Computed values

Compound & Case & Theory & Remark & Result \\
\hline
theta-aluminum oxide & Pt in an interstitial position, in the lowest form on its migration path & hybrid DFT (HSE06) & a rival form or path lies close; not checked against measurements & lowest diagonal component of the elastic dipole tensor in its principal axes, for charge state +2 and a Fermi level at the valence band edge (positive if it swells the crystal) 26.6 eV; intermediate principal component of the defect elastic dipole in charge state +2, Fermi energy at the valence-band maximum, positive for a defect that expands the host 32.4 eV; elastic dipole tensor, max. principal value (q = +2, E$_{F}$ at VBM, > 0 for expansion) 35.1 eV \\
4H-silicon carbide & Cl atom occupying a C lattice site adjacent to an As atom occupying a Si lattice site, in its lowest form at each charge & hybrid DFT (HSE06) & not checked against measurements & lowest eigenvalue of the elastic dipole tensor in charge state 0 (positive for lattice expansion) 20.9 eV; intermediate eigenvalue of the elastic dipole tensor in charge state 0 (positive for lattice expansion) 25.2 eV; elastic dipole tensor, max. principal value (q = 0, > 0 for expansion) 26.5 eV \\